Calculated properties

| formula | symmetry | theory | remark | calculated band gap [eV] |
|---|---|---|---|---|
| GaCdAgTe3 | Cc | DFT-PBEsol | doubtful: the gap is so narrow that the bands may be crossed or inverted | 0.03 |